Simulation summary

## Cu (space group Fm3̄m), B-O interstitial pair, 108-site supercell, 3.86 Å apart, sharing 1 host neighbour, B beside 6 Cu, O beside 6 Cu
RPBE on rescaled r2SCAN geometries results
remark: not checked against measurements; the lone B has another site of nearly the same energy
binding energy E_b (positive values indicate an attractive interaction): 0.125 eV